At the RPBE level, F diffusion along the coincidence interface of Ru(0001) with Si-terminated 3C-SiC(111) (matched at 4:3 surface cells, rotated by 30°, SiC strained by 1.4% and 1.4%) (remark: the same calculation in r2SCAN missed its lab check; an idealized interface) shows an Arrhenius activation energy for diffusion along [2-1-10], including any point-defect formation term of 1.78 eV and an Arrhenius activation energy for diffusion along [01-10], including any point-defect formation term of 1.78 eV. According to HSE06 hybrid DFT, the O_C–C_Si pair in 3C-SiC (F-43m) (3C polytype, charge +1, spin 1/2, about C3v symmetry, nucleus: Si with 4 C at 1.87 to 1.92 Å, 2.67 Å from the atom with the most spin, mean of 3 alike) has an atomic spin population (Voronoi partitioning) of 0.032 electrons, a l = 0 projected spin population in the atom's PAW sphere of 0.005 electrons, a net p-electron spin within the atom's projector augmented-wave sphere of 0.008 electrons and an atomic d spin population ρ_d (PAW sphere) of 0.006 electrons. According to PBEsol ΔSCF on r2SCAN+rVV10 geometries, a Co atom (bonded to 4 C, and to 3 Al of the surface) of intact adsorbed CoCp(CO)2 on bare Al(111) (coverage 0.91 per nm²) (remark: not checked against measurements; partly dissociated, with a bond stretched by over 18%; less sure for a transition metal in a compound) has a core-level Co 2p3/2 binding-energy shift (relative to Co bonded to 7 C in gaseous CoCp(CO)2, after adding the adsorbate-free surface's work function) of -2.97 eV. According to r2SCAN meta-GGA, an O atom (bonded to 1 In and 2 Ga; 2.38 Å from the defect) at an O vacancy with one H 2.9 Å away (charge -1; as H on metal; the missing O was bonded to 4 Ga; the metals nearest to the vacant site are Ga at 1.4 Å, Ga at 1.5 Å, Ga at 2.4 Å, Ga at 3.5 Å and Ga at 3.8 Å) in amorphous In-Ga oxide (In:Ga = 1:5) (remark: not checked against measurements; a learned potential made the glass; metals trap two of the electrons, and in HSE06 such forms are almost never as stable as charge +1; without the cell's charged background, about 0.2 eV higher per unit of positive charge; with the core hole its sign may differ) has a ΔE_B(O 1s, initial state) with respect to the pristine-film O average of -0.05 eV and a change in the atom's initial-state O 1s binding energy on introducing the defect of 0.24 eV. According to DD-RSH-CAM, the Ag_i defect in Al2MgO4 spinel (Fd-3m) (remark: a lower state may be missing; this method missed its lab check on levels) has a luminescence band width at room temperature for capture of an electron by the defect with charge +2 of 0.85 eV. According to r2SCAN+rVV10, the etch step (*Ge)(*GeH)2GeH + NF2(g) → (*Ge)(*GeH)2Ge• + NHF2(g) (NF2• taking H) on (110) surface of germanium with every outermost atom terminated by a single hydrogen atom (periodic slab with a lateral area of 1.36 nm²) (remark: not checked against measurements) has an adsorption energy ΔE_ads of the unreacted species (more negative = more strongly bound) of -0.13 eV, an overall reaction energy (isolated reactants to isolated products) of -0.08 eV, a ΔE_rxn from isolated reactants to adsorbed products (before desorption) of -0.33 eV and a desorption energy E_des of the volatile product of 0.25 eV. At the ωB97X-D3(BJ) level, gaseous MoH(OSi(CH3)(OSiH3)2)(MeCp)(CO)(NO) shows a dipole moment of 4.38 D. At the harmonic transition-state theory on r2SCAN+rVV10//rev-vdW-DF2 level, the reaction Si2Cl6* → 2 SiCl3* on Si-terminated PtSi(011) (axes b < a < c) precovered with 5.7 Cl per nm² (simulation cell of 1.58 nm² in the surface plane) (remark: the same calculation in rev-vdW-DF2 missed its lab check on clean surfaces' barriers; the surface itself rearranges; the layer rearranges into a higher form than its reference, and a lower one may exist; a lower path, on which other bonds change too, may exist; may be too fast, as any rise to the separated fragments isn't counted) shows a log10 k_fwd (s⁻¹) at 200 °C of -30.7, a log10 k_fwd (s⁻¹) at 300 °C of -23.3 and a log10 k_fwd (s⁻¹) at 400 °C of -18.1. At the r2SCAN meta-GGA level, La-for-Hf substitution in a monoclinic HfO2(010) stack with Mo(110) electrodes on both sides (in m-HfO2, 5.4 Å from the outermost atomic plane of the electrode at interface 1, coordinated by 7 O, 9.4×10¹³ cm⁻²) (remark: one site in one model) shows a charge state of the defect when the electrode sets the Fermi level of -1 e, a Bader electron transfer from the defect to the electrode of -0.27, a Bader partial charge of La of 2.14 e and a closest-neighbor bond length of the La atom, to O of 2.220 Å. At the r2SCAN meta-GGA level, decohesion at a (0001) layer of interstitial hydrogen atoms in Ru (P6_3/mmc) (5.26 H atoms/nm² (1 per 3 primitive surface cells), charge-neutral supercell, cleaved between atomic layers 2.13 Å apart) (remark: not checked against measurements) shows a relaxed work of separation W_sep (both surfaces combined) of 4.85 J m⁻². According to r2SCAN on HSE06 geometries, the N_O–Ge_La pair in A-type La2O3 (charge +1, spin 1/2, on the O site with 4 La at a mean 2.39 Å, about C1 symmetry, nucleus: La with 6 O at 2.36 to 2.69 Å and 1 N at 2.73 Å, 2.73 Å from the atom with the most spin) (remark: this charge is never the stable one) has an atomic spin population (Voronoi partitioning) of 0.014 electrons. According to PW6B95-D3(BJ)//ωB97X-D3(BJ), the gas-phase ligand exchange WBr5 + SiH2Cl2 → WHBr4 + SiHBrCl2 (remark: not checked against measurements; strong spin-orbit coupling is left out) has an enthalpy of activation at 298 K (doublet pathway, from separated reactants) of 41.6 kJ mol⁻¹. At the PBEsol ΔSCF on r2SCAN+rVV10 geometries level, an F atom (bonded to C; one of 3 alike) of intact adsorbed CF3COOH on bare (0001)-oriented cobalt surface (adsorbed at an areal density of 1.19/nm²) (remark: not checked against measurements) shows a F 1s BE shift (after adding the work function of the surface without adsorbates, reference: F attached to C in CF3COOH vapor) of -1.94 eV. At the r2SCAN+rVV10 level, the reaction O-H* + AlCl3 → O-AlCl2* + HCl (first ligand exchange) on α-Al2O3(0001), chlorinated, with terminal Cl and bridging OH coverages of 5.1 and 5.1 nm⁻² (periodic cell with a 1.37 nm² cross section) shows a top of the slab's occupied states referenced to vacuum before the step of -8.77 eV, an E_LUMO of the slab vs. vacuum (before the step) of -2.81 eV, a highest occupied orbital energy E_HOMO of the reacted slab (vacuum level at zero, any gaseous product desorbed) of -8.03 eV and an E_LUMO − E_vac of the slab after reaction, with any gaseous byproduct removed of -2.57 eV. At the LAK on r2SCAN geometries level, an O atom (bonded to 3 Ga; 3.90 Å from the defect) at interstitial H (charge +1; as a hydroxyl; nearest metals Zn at 2.3 Å, Zn at 2.4 Å, Zn at 2.5 Å, Ga at 2.8 Å and Zn at 2.8 Å) in amorphous oxide with a metal composition of In:Ga:Zn = 1:3:6 (remark: such values missed their lab check; a learned potential made the glass) shows a nuclear quadrupole coupling constant C_Q of ¹⁷O of 4.15 MHz. At the RPBE//r2SCAN+rVV10 level, a neutral Bi atom on Ge's site in clean Ge(001)-2×1 (1.28 nm² cell) (remark: r2SCAN+rVV10 missed its lab check) shows a segregation energy from the ninth to the second atomic layer, negative if favourable of -0.63 eV, a ΔE_seg (L9 → L3, trough site between dimer rows), <0 favourable of -0.41 eV, an E_seg(9→3), site below a dimer row, negative = favourable of -0.40 eV, an E_seg, 9th → 4th layer, between dimer rows (negative if favorable) of -0.34 eV, a segregation energy from layer 9 to layer 4 (beneath a dimer row), negative if favorable of -0.29 eV and a segregation energy to the 6th atomic layer from the 9th (negative = energetically favored) of -0.15 eV. At the ωB97M-V/C-PCM//B3LYP-D4 level, the two-HF pathway for Ta–O cleavage in the TaO(OH)2-OTaO(OH)2 model of Ta2O5 in aqueous solution (extra explicit H2O: 3, etchant: 1 mol/L, preassociated, pathway: metal binds incoming ligand first) (remark: this method missed its lab check; includes the metal's uptake of water; the metal may hold too few waters; forms with a further bridge, which can be much lower, were left out) shows a Gibbs free energy of the third intermediate (bond intact, new non-water ligand on the metal) relative to the separated reactants at 25 °C of -201.2 kJ mol⁻¹. According to r2SCAN ΔSCF, an O atom (neighbours Ga at 1.90 Å (which has 4 O), In at 2.11 Å (5 O), In at 2.21 Å (6 O), Zn at 2.25 Å (5 O); 3.72 Å from the defect) at an O vacancy (charge 0; the missing O was bonded to 2 In, 1 Ga and 1 Zn; nearest metals Ga at 2.2 Å, Zn at 2.2 Å, In at 2.3 Å, In at 2.6 Å and In at 3.0 Å) in amorphous In-Ga-Zn oxide (In:Ga:Zn = 2:1:1) (remark: not checked against measurements; a learned potential made the glass; includes a lasting rearrangement of the glass) has an O 1s core-level shift (CLS) from the mean O binding energy in the pristine film of 0.66 eV. At the HSE06 ΔSCF on r2SCAN geometries level, the Sn_Ga–Ca_Ga pair in beta-Ga2O3 (charge 0, on the Ga site with 6 O at 1.94 to 2.07 Å, atom: Sn with 6 O at 2.02 to 2.12 Å, part of the defect) (remark: such values missed their lab check, which had only other elements) shows a Sn 3d XPS chemical shift vs. Sn on the Ga site (q = +1) of -0.42 eV. According to DD-r2SCAN, vanadium replacing Ge in rutile GeO2 (P4_2/mnm) (total spin moment of 1 μB in the 0 charge state and 2 μB in the -1 charge state) has a total mass-weighted distortion ΔQ (0/-1) of 0.90 amu^½ Å and a largest shift in atomic position between the relaxed 0 and -1 charge states of 0.07 Å. At the PBEsol on r2SCAN geometries level, Be diffusion by exchange with a vacancy in NiSi (Pnma) (substitutional on the Si site, paired with a Si vacancy, b < a < c setting) (remark: the same calculation in r2SCAN missed its lab check) shows a Q at fixed vacancy concentration of 1.19 eV. According to GGA-PBEsol, the band of the bend of CH bonded to two C and Hf (mixed with the C-C stretch of CH bonded to two C and Hf; the highest in wavenumber of 6 such; 4 modes per cell) at the reacting site after the step O-H* + HfCp2Cl2 → O-Hf(C5H5)2Cl* + HCl on hydroxylated α-cristobalite SiO2(101) (single silanols, 4.9 OH/nm²) (lateral cell size 1.6 nm²) (remark: not checked against measurements; the product may have lower forms) has an IR band intensity per simulation cell (electric field along the surface normal) of 3.3 km/mol. At the r2SCAN ΔSCF level, an amorphous oxide with a metal composition of In:Ga:Zn = 1:2:1 (no defects introduced) (remark: such values missed their lab check; a learned potential made the glass) shows a sample-averaged shift in mean BE(O 1s) − BE(Ga 2p) from crystalline β-Ga2O3, 8 quenched samples of -0.23 eV, a Δ⟨E_B(O 1s) − E_B(Ga 2p)⟩ relative to crystalline β-Ga2O3, minimum of 8 quenched samples of -0.28 eV, a change in the mean O 1s − Ga 2p binding-energy difference relative to crystalline β-Ga2O3, highest of 8 quenched samples of -0.15 eV, a 1 × standard deviation of the change in the average binding-energy difference, O 1s minus Ga 2p, over 8 melt-quenched models of 0.04 eV, a change in the average core-level binding-energy difference O 1s minus In 3d from crystalline In2O3, average of 8 quenched samples of 0.21 eV and a change in the mean O 1s − In 3d binding-energy difference relative to crystalline In2O3, lowest of 8 quenched samples of 0.08 eV. According to r2SCAN+rVV10//rev-vdW-DF2, the reaction Rh(acac)(CO)2* → Rh(CH3C(O)CHC(CH2)O)(CO)2* + H* on Rh(100) (acac: acetylacetonate) (remark: this method puts whole depositions too far uphill) has a ΔE_r (each adsorbed species calculated separately) of -0.26 eV.